[HSE06 with spin-orbit coupling] CdGa4Sb4S in R3m: difference between the direct and fundamental band gaps (HSE06+SOC) = 0.00 eV, SOC-induced band gap narrowing (HSE06) = 0.24 eV
[DFT (r2SCAN)] Ba2AlGe2 in #72: mean energy for a set of vacant lattice sites = 1.20 eV
[DFT (r2SCAN)] SrGaAs in P3m1: modulus of elasticity in shear = 27 GPa, tensile modulus = 67 GPa
[a hydrogen-like model (on r2SCAN+rVV10's band mass)] CdSnAsP in #24, interstitial copper atom (Cu_i) (remark: a hydrogen-like estimate): depth of the donor charge transition level from the CBM = 0.00 eV, depth ΔE of the deepest defect level from the closer of E_c and E_v = 0.00 eV
[BEEF-vdW, on RPBE's structures] Pt7ZnGe2 in #139, (001) surface: adsorption energy ΔE_H calculated with the BEEF-vdW functional = -0.17 eV, BEEF-vdW adsorption energy of OOH = 3.11 eV, hydrogen adsorption energy minus OOH adsorption energy calculated with the BEEF-vdW functional = -3.28 eV
[DFT (r2SCAN)] HfTi3C4 in #221: bulk modulus K = 253 GPa
[hybrid DFT (HSE06)] Ag2(NO3)Br in Pnma: calculated band gap E_g = 3.1 eV
[DFT (r2SCAN)] La5Pb3C in P63/mcm, (10-11) surface: surface formation energy = 0.8 J/m²
[r2SCAN+rVV10] BiSbSi2Te6 in #146, neutral antimony-site vacancy (V_Sb), Sb-rich growth conditions: formation energy = 1.3 eV
[DFT (r2SCAN)] Tm2OS2 in #14 (remark: 4f moments left out): net magnetization = 0.0 μB per atom
[NEVPT2] K4Zn3F10 in #139, ion: Ni2+, site: Zn: position of the ³T_2(³F) band of Ni²⁺ = 0.97 eV, ³T1(F) crystal-field transition energy of divalent nickel = 1.67 eV, E(³T_1(P)) of Ni²⁺ = 3.31 eV
[r2SCAN+rVV10] InTe2 in #63: net magnetization = 0.0 μB per atom
[r2SCAN+rVV10] MgZnS2 in #115: volume = 21 Å³ per atom
[the study of adsorption in the RPA (on RPBE's orbitals and structures)] Ir4ZnGa3 in #123, (001) surface: RPA site-preference energy of CO (top minus best other site) = -0.06 eV
[the study of a defect (r2SCAN, against HSE06's band edges, with one trapped carrier's self-interaction removed)] Pb2MgO5 in #63, tin atom occupying a lead lattice site (Sn_Pb): defect formation energy (DFE) with E_F at the center of the band gap, under defect-favoring growth conditions = 0.18 eV, ΔH_f of the defect at E_F = E_VBM + E_g/2 on its energetically preferred site, in its most favorable growth limit = 0.18 eV
[DFT (r2SCAN)] HoCuAl in #189, (11-21) surface: r2SCAN-calculated hydrogen adsorption energy ΔE_H = -0.91 eV, CH3 adsorption energy using the regularized-restored SCAN (r²SCAN) functional = -0.11 eV, atomic hydrogen adsorption energy minus CH3 adsorption energy from the r²SCAN meta-GGA = -0.80 eV
[DFT (r2SCAN)] K2AuAs in #63: mass density = 4.94 g/cc, energy relative to competing phases = -56 meV atom⁻¹, cohesive energy = 2.63 eV atom⁻¹
[DFT (r2SCAN)] TiRh4Be3 in #123, (211) surface: surface formation energy = 2.7 J/m²
[DFT (r2SCAN)] SmMgCo in #63: volume = 23 Å³ per atom
[an optimally tuned hybrid with spin-orbit coupling] CuGaSeS in #24: calculated band gap E_g = 1.9 eV; vs measured: CuGaSeS (I-42d): optical gap 1.92 eV (absorption)
[DFT (r2SCAN)] HfAs2 in #62: net magnetization = 0.0 μB per atom
[DFT (r2SCAN)] MnVSe3 in #11: enthalpy of formation = -0.9 eV atom⁻¹
[hybrid DFT (HSE06)] Cs4SrSn3Se9 in #146: calculated band gap E_g = 2.6 eV
[DFT (r2SCAN)] Cu3SbTe4 in #121: lowest energy change on exchanging the positions of two dissimilar atoms = 1.22 eV
[GW (G₀W₀@r2SCAN)] BaSrO2 in R-3m, start: r²SCAN: calculated band gap E_g = 4.6 eV
[r2SCAN+rVV10] CdSnSbAs in #9: modulus of elasticity in shear = 22 GPa, tensile modulus = 59 GPa
[DFT (r2SCAN)] La23TaAl72 in #187, without spin polarization: mass density = 4.17 g/cc, cohesive energy = 4.17 eV atom⁻¹, DOS at E_F = 0.355 per eV per atom
[HSEsol] Lu2Sn2O7 in Fd-3m: volume = 12 Å³ per atom
[DFT (r2SCAN)] Ba2YMn3O8 in #123: bulk modulus K = 148 GPa
[DFT (r2SCAN)] Sc4N in #15: volume = 20 Å³ per atom
[DFT (r2SCAN)] Nb4C3 in R-3m: net magnetization = 0.0 μB per atom
[an optimally tuned hybrid] MgBeSi2P4 in #5: calculated band gap E_g = 2.2 eV